Computed values

formula & space group & functional & result \\
\hline
rhombohedral Pa2Ca3Si10 & #166 & r²SCAN & cell volume per atom 22 Å3/atom \\
tetragonal Eu3CaCl4F4 & #99 & r²SCAN & D_calc 5.23 g/cm³; energy above the lowest-energy combination of other phases 5 meV atom⁻¹; atomisation energy per atom 4.95 eV per atom \\
NbSiB & Cmcm & r²SCAN+rVV10 & formation energy from the elements -0.5 eV per atom \\
trigonal Sn2BaAs2 & #164 & r²SCAN & formation energy from the elements -0.6 eV per atom \\
trigonal GeAs & #156 & r²SCAN+D4 & cell volume per atom 24 Å3/atom \\
cubic Zr2SrBaO6 & #225 & HSE & theoretical bandgap 4.8 eV \\
monoclinic CaSrSi2N4 & #4 & r²SCAN & magnetic moment 0.0 μ_B/atom \\
Y2ScH6 & I4/mmm & r²SCAN & formation energy from the elements -0.8 eV per atom \\